Computed values

- bixbyite In2O3 (Ia-3), P on O's site, charge +2, spin 1/2, about C1 symmetry, nucleus: In with 5 O at 2.11 to 2.23 Å and 1 P at 2.74 Å, 2.74 Å from the atom with the most spin: HSE06 (remark: this charge is never the stable one; the isotropic part lacks core polarization) A_iso(¹¹⁵In) -2.22 MHz, axial component of the ¹¹⁵In hyperfine tensor, (A∥ − a_iso)/2 21.5 MHz